DFT results

At the DFT (PBE) level, CaScSn in I4/mmm shows an E_f of -0.6 eV atom⁻¹.

At the r2SCAN+rVV10 level, Be3Ga7AlI16 in P1 shows an E_f of -0.5 eV atom⁻¹.

According to DFT (r2SCAN), KAg3SnS4 in I222 has an E_f of -0.5 eV atom⁻¹.

At the DFT (r2SCAN) level, SrPd6Sn in P4/mmm shows an E_f of -0.4 eV atom⁻¹.

According to r2SCAN+rVV10, MgHgGeS4 in I-4 has an E_f of -0.7 eV atom⁻¹.

According to optB86b-vdW, LiBiTeO6 in R3 has an E_f of -1.1 eV atom⁻¹.

At the DFT (PBEsol) level, TbNi2B6 in Cmmm shows an E_f of -0.4 eV atom⁻¹.

According to r2SCAN+rVV10, LaPtGe in I41md has an E_f of -1.2 eV atom⁻¹.

According to DFT (r2SCAN), HgInGaS4 in I-4 has an E_f of -0.6 eV atom⁻¹.

According to DFT (r2SCAN), Zn3S2F2 in I-4m2 has an E_f of -1.6 eV atom⁻¹.

According to r2SCAN+rVV10, LuZrSb in I4/mmm has an E_f of -0.9 eV atom⁻¹.

According to DFT (r2SCAN), K2YInO4 in P2/m has an E_f of -2.4 eV atom⁻¹.

According to DFT (r2SCAN), potassium yttrium tetrafluoride in P4/mmm has an E_f of -4.0 eV atom⁻¹.

At the r2SCAN+rVV10 level, cubic CsHgCl3 in Pm-3m shows an E_f of -1.5 eV atom⁻¹.

At the DFT (r2SCAN) level, Na8BaO5 in P-3m1 shows an E_f of -1.6 eV atom⁻¹.

According to DFT (r2SCAN), Hf3GeO8 in I-42m has an E_f of -3.3 eV atom⁻¹.